crystal	symmetry	case	method	remark	result
second transition state in the aqueous cleavage of the Ta-N bond of TaO(OH)2-NHTaO(OH)2 (a cluster model of the oxidised surface of a nitride of Ta) by HF with H3O⁺	-	3 further explicit waters, etchant at 1 mol/L, its parts already together, a path on which the metal first binds the new group; at this point: Ta-N breaks	B3LYP-D4/C-PCM	-	internuclear distance of the scissile Ta–N bond to the leaving group 3.219 Å; abs(ν_imag) 78 1/cm
gaseous Ta(NtBu)Cl⁺	-	doublet, cation of: (tert-butylimido)chlorotantalum	ωB97X-D3(BJ)	-	d(Ta–N) 1.711 Å; d(Ta–Cl) 2.222 Å; angle between the Ta–Cl and Ta–N bonds 105 °
gaseous Ta(NH2)⁻	-	quartet, anion of: amidotantalum	ωB97X-D3(BJ)	-	d(Ta–N) 2.014 Å
gaseous Ta(NtBu)Br3⁺	-	doublet, cation of: tribromo(tert-butylimido)tantalum	ωB97X-D3(BJ)	-	d(Ta–N) 1.844 Å; shortest center-to-ligand Ta-Br distance 2.365 Å; maximum centre-to-ligand Ta–Br distance 2.377 Å; smallest Br–Ta–Br bond angle 110 °; θ_max(Br–Ta–Br) 114 °; smallest ∠(Br–Ta–N) 105 °
the product complex of the gas-phase ligand exchange Ta((CH3)3CN)(N(CH3)2)3 + AlH3 → TaH((CH3)3CN)(N(CH3)2)2 + AlH2(N(CH3)2)	-	singlet	ωB97X-D3(BJ)	-	r_Ta–N (bond cleaved in the reaction) 2.26 Å; Mayer bond order of the reaction's scissile Ta–N bond 0.49; r_Al–H (bond cleaved in the reaction) 3.85 Å; Mayer bond order of the reaction's scissile Al–H bond 0.00; tantalum–hydrogen distance for the bond that the reaction forms 1.81 Å; Mayer bond order (MBO) of the Ta–H bond created during the reaction 1.00
gaseous Ta(NtBu)Br	-	name: bromo(tert-butylimido)tantalum	ωB97X-D3(BJ)	a ground state's spin is unsure	d(Ta–N) 1.738 Å; d(Ta–Br) 2.446 Å; angle between the Ta–Br and Ta–N bonds 120 °
gaseous Ta(NEt)H3	-	name: (ethylimido)trihydridotantalum	ωB97X-D3(BJ)	-	d(Ta–N) 1.737 Å; distance between the central Ta atom and a coordinating H atom 1.794 Å; H-Ta-H bond angle 115 °; angle between the Ta–H and Ta–N bonds 103 °
product complex of the gas-phase silylation Ta((CH3)3CN)(N(CH3)2)3 + SiH4 → Ta((CH3)3CN)(N(CH3)2)2(SiH3) + HN(CH3)2	-	singlet state	ωB97X-D3(BJ)	-	r_Ta–N (bond cleaved in the reaction) 2.40 Å; Mayer bond order of the reaction's scissile Ta–N bond 0.34; r_H–Si (bond cleaved in the reaction) 2.90 Å; Mayer bond order of the reaction's scissile H–Si bond 0.00; tantalum–silicon distance for the bond that the reaction forms 2.65 Å; Mayer bond order (MBO) of the Ta–Si bond created during the reaction 0.93
gaseous Ta(NEtMe)⁻	-	quartet, anion of: (ethylmethylamido)tantalum	ωB97X-D3(BJ)	-	d(Ta–N) 2.014 Å
Cu	Fm3̄m	substitutional-interstitial Ta-N pair (Ta on the Cu site), supercell with 108 lattice sites	DFT-r2SCAN	-	d(Ta–N) in the lowest-energy structure found 1.90 Å
gaseous Ta(NEt2)⁻	-	quartet, anion of: (diethylamido)tantalum	ωB97X-D3(BJ)	-	d(Ta–N) 2.014 Å
gaseous Ta(NtBu)Br3	-	-	PBE0-D3(BJ)	-	central-atom-to-ligand Ta-N distance 1.734 Å; central-atom-to-ligand Ta-Br distance 2.433 Å; q_IAO of the central Ta 1.13 e; central-atom Ta charge from Bader charge analysis 2.31 e
intermediate in the aqueous cleavage of the Ta-N bond of TaO(OH)2-NHTaO(OH)2 (a cluster model of the oxidised surface of a nitride of Ta) by HF2⁻	-	3 further explicit waters, etchant at 1 mol/L, a path on which the metal first binds the new group; at this point: with the bond whole and a new group other than water on the metal	B3LYP-D4/C-PCM	-	internuclear distance of the scissile Ta–N bond to the leaving group 2.251 Å; new-bond length d(Ta–F) 1.983 Å; angle between the newly formed bond and the leaving-group bond 82 °
gaseous Ta(NH2)3	-	name: triamidotantalum	ωB97X-D3(BJ)	-	distance between the central Ta atom and a coordinating N atom 1.967 Å; N-Ta-N bond angle 120 °
gaseous Ta(NH2)⁺	-	quartet, cation of: amidotantalum	ωB97X-D3(BJ)	a ground state's spin is unsure	d(Ta–N) 1.893 Å
gaseous Ta(NtBu)Cl⁻	-	doublet, anion of: (tert-butylimido)chlorotantalum	ωB97X-D3(BJ)	-	d(Ta–N) 1.793 Å; d(Ta–Cl) 2.440 Å; angle between the Ta–Cl and Ta–N bonds 176 °